EAM (force field) run on TaCu2Al (space group P63/mmc) finished: elastic tensor component C44 = 23.40 GPa, Hill-averaged Poisson ratio = 0.403, speed of sound (longitudinal, polycrystalline) = 3.577 km/s, shear sound speed (polycrystalline) = 1.441 km/s, Debye temperature (elastic) = 197.4 K
PET-OMAD-S (machine-learned potential) run on V3 W4 (space group R-3) finished: elastic tensor component C44 = 80.64 GPa, Hill-averaged Poisson ratio = 0.361, speed of sound (longitudinal, polycrystalline) = 4.853 km/s, shear sound speed (polycrystalline) = 2.261 km/s, Debye temperature (elastic) = 311.1 K
r2SCAN run on Sr4CaCu (space group P4/mmm) finished: elastic tensor component C44 = 9.66 GPa, Hill-averaged Poisson ratio = 0.299, speed of sound (longitudinal, polycrystalline) = 3.018 km/s, shear sound speed (polycrystalline) = 1.617 km/s, Debye temperature (elastic) = 153.5 K
Stillinger-Weber (force field) run on CdHg3Zn3Te7 (space group R3m) finished: elastic tensor component C44 = 14.48 GPa, Hill-averaged Poisson ratio = 0.334, speed of sound (longitudinal, polycrystalline) = 3.227 km/s, shear sound speed (polycrystalline) = 1.610 km/s, Debye temperature (elastic) = 170.7 K